Simulation summary

At the PBE+D3(BJ) level, InGa5Te6 in Cm, monoclinic shows a mean layer spacing of 7.416 Å. According to PBE+D3(BJ), MoSTe in Cm, monoclinic has a mean layer spacing of 6.625 Å. At the PBE+D3(BJ) level, WMoS3Se in Pm, monoclinic shows a mean layer spacing of 6.147 Å. According to rev-vdW-DF2, MoReSe4 in Cm has a mean layer spacing of 6.539 Å. According to PBE+D3(BJ), ordered W0.25Mo0.75S2 in Pm, monoclinic has a mean layer spacing of 5.998 Å. According to PBE+D3(BJ), NbSnPtS6 in Cm has a mean layer spacing of 5.644 Å. According to PBE+D3(BJ), Sb2SeSTe in P2/m has a mean layer spacing of 9.491 Å. According to PBE+D3(BJ), BiSbS3 in Cm has a mean layer spacing of 8.803 Å. At the r2SCAN+D3(BJ) level, HfZrSe2Te2 in P2/m, monoclinic shows a mean layer spacing of 6.571 Å. According to r2SCAN+D3(BJ), Hf2ZrS4Te2 in C2/m, monoclinic has a mean layer spacing of 6.466 Å. At the PBE+D3(BJ) level, BiTaS2Se2 in Cm shows a mean layer spacing of 6.099 Å. At the PBE+D3(BJ) level, SnSSe in P2_1/m, monoclinic shows a mean layer spacing of 5.918 Å.